Simulation summary

Crystal, Case, Functional, Remark, O K-edge XANES onset energy at σ = 0.25 Mb [eV], O K-edge XAS centroid (528–548 eV) [eV], Energy position of peak 1 of 2 in the O K-edge X-ray absorption near-edge structure [eV], "E_peak (O K-edge XAS, 2nd of 2 peaks) [eV]"
amorphous InGaZnO4 of low density (5.53 g/cm³), "O atom (neighbours Ga at 1.81 Å (which has 4 O), In at 2.09 Å (5 O), In at 2.15 Å (5 O), Zn at 2.37 Å (5 O)), defect-free, quenched sample 8, 1 eV broadening, energy scale calibrated to ZnO's measured peak", LAK with a full core hole on r2SCAN geometries, such values missed their lab check; a learned potential made the glass, 532.23, 538.72, 533.6, 535.9